Formula  Symmetry  Theory  Remark  Result
hexagonal CuMgBa  P-62m  r2SCAN  -  average Ba Bader charge 1.03 e; average Mg Bader charge 0.75 e; average Cu Bader charge -1.78 e
orthorhombic PtPdTa  Ama2  r2SCAN  -  Fermi-level density of states 0.38 per eV per atom
rhombohedral CaBaNa2Cl6  R3  r2SCAN with spin–orbit coupling  -  valence-band spin splitting 0.00 meV; CB spin splitting 0.00 meV
triclinic V2OF5  P1  r2SCAN+U  -  bulk modulus divided by modulus of rigidity 0.68; compressional wave velocity 4.92 km s⁻¹; transverse wave speed c_T 3.47 km s⁻¹; average speed of sound 3.77 km s⁻¹; Debye temperature θ_D 483 K; κ_ph,min 1.2 W/(m·K)
rhombohedral ThTl3Sb3Se8  R-3m  r2SCAN+rVV10  -  ΔE_hull 33 meV per atom; atomization energy per atom 3.58 eV per atom; crystallographic density D_x 6.76 g/cm^3; formation energy E_f calculated with spin–orbit coupling (SOC) -0.654 eV per atom
monoclinic DyPm2Rb3Te6  C2/m  HSE06  4f levels left out  calculated minimum direct band gap 2.52 eV; calculated band gap with SOC 1.62 eV; calculated smallest direct gap including spin–orbit coupling (SOC) 2.40 eV
tetragonal ZnSeO4 (zinc selenate)  I-4  r2SCAN  -  nearest-neighbour bond length d(Se–O) 1.65 Å; nearest-neighbour bond length d(Zn–O) 1.94 Å
triclinic V3TiO8  P1  r2SCAN+U  -  local magnetic moment on Ti 0.04 μ_B